First-principles data

## GaRh<sub>2</sub>Ir<sub>4</sub>Mo (space group P4/mmm)
OFR2 results
density of states N(E) averaged over approximately E<sub>F</sub> ± 0.4 eV: 0.638 states/eV per atom
mixing enthalpy with respect to P4/mmm MoRh<sub>6</sub>Ga and P4/mmm MoIr<sub>6</sub>Ga: -15.03 meV/atom

## NbVO<sub>4</sub> (space group Cm), neutral vanadium on the niobium site (site 2 of 2), 36-site supercell
r2SCAN results
density of states N(E) averaged over approximately E<sub>F</sub> ± 0.4 eV: 0.160 states/eV per atom
spin polarization near the Fermi level: 86.96 %
net μ<sub>spin</sub> per cell: 12 μB
maximum site-projected spin moment: 1.541 μB

## GaCoFe<sub>4</sub> (space group P4/mmm), tin at the gallium position, 1 out of 4
r2SCAN results
density of states N(E) averaged over approximately E<sub>F</sub> ± 0.4 eV: 0.587 states/eV per atom
spin polarization near the Fermi level: -48.04 %
net μ<sub>spin</sub> per cell: 49.05 μB
maximum site-projected spin moment: 2.936 μB

## AlNb<sub>2</sub>C MAX phase (space group P6<sub>3</sub>/mmc), strontium at the niobium position, 1 out of 16
PBEsol results
density of states N(E) averaged over approximately E<sub>F</sub> ± 0.4 eV: 0.376 states/eV per atom

## Al<sub>5</sub>Ga<sub>3</sub>Sr<sub>2</sub> (space group C222), nickel at the aluminum position (site 2 of 4), 1 out of 15
r2SCAN results
density of states N(E) averaged over approximately E<sub>F</sub> ± 0.4 eV: 0.237 states/eV per atom

## Mo<sub>3</sub>V<sub>3</sub>B<sub>4</sub> (space group C2), niobium at the vanadium position (6-fold site), 1 out of 9
HSE06 results
density of states N(E) averaged over approximately E<sub>F</sub> ± 0.4 eV: 0.325 states/eV per atom

## Fe<sub>3</sub>CaO<sub>4</sub> (space group Pm-3m)
EV93 results
density of states N(E) averaged over approximately E<sub>F</sub> ± 0.4 eV: 0.744 states/eV per atom
spin polarization near the Fermi level: -99.14 %
maximum site-projected spin moment: 3.631 μB

## V<sub>4</sub>N<sub>2</sub>PAs (space group P-6m2), oxygen at the nitrogen position, 1 out of 8
r2SCAN results
density of states N(E) averaged over approximately E<sub>F</sub> ± 0.4 eV: 0.761 states/eV per atom

## ZnZr<sub>4</sub>O<sub>2</sub> (space group P2<sub>1</sub>/m), neutral vacancy on the zirconium sublattice (16-fold site), 28-site supercell
r2SCAN results
density of states N(E) averaged over approximately E<sub>F</sub> ± 0.4 eV: 0.444 states/eV per atom

## Ru6RhAl7 (space group P4/mmm), Mn substituting for Ru (site 3 of 3), 16.7% Mn
WC results
density of states N(E) averaged over approximately E<sub>F</sub> ± 0.4 eV: 0.673 states/eV per atom
spin polarization near the Fermi level: -11.43 %
net μ<sub>spin</sub> per cell: 2.162 μB
maximum site-projected spin moment: 2.198 μB

## RhMg<sub>2</sub> (space group Cmcm), neutral vacancy on the magnesium sublattice (12-fold site), 36-site supercell
r2SCAN+D3(BJ)-ATM results
density of states N(E) averaged over approximately E<sub>F</sub> ± 0.4 eV: 0.306 states/eV per atom

## Ir<sub>3</sub>Ba<sub>2</sub>O<sub>9</sub> (space group I23), yttrium at the barium position, 1 out of 4
r2SCAN results
density of states N(E) averaged over approximately E<sub>F</sub> ± 0.4 eV: 0.603 states/eV per atom